Simulation summary

At the r2SCAN level, a (100) slab of KNi$_2$Sb$_2$P$_2$ (Immm) (12.6 Å thick) shows an average nearest-neighbour interatomic distance of 2.424 angstrom, a slab thickness d between the centres of the outermost atoms of 11.20 angstrom and a closest atom–atom distance of 2.118 angstrom.
According to LDA, a (010) slab of PtAuAg$_2$ (C2/m) (4.2 Å thick) has an electron work function of 4.95 eV.